Computed values

At the r²SCAN level, a C substitutional on Si in beta-N4Si3 (charge state -2, C1 symmetry) (remark: the defect has a further local mode, which wasn't calculated) shows a mean distance from C to 3 N neighbours (for the defect's C) of 1.519 Å and a net spin moment of 0 μB.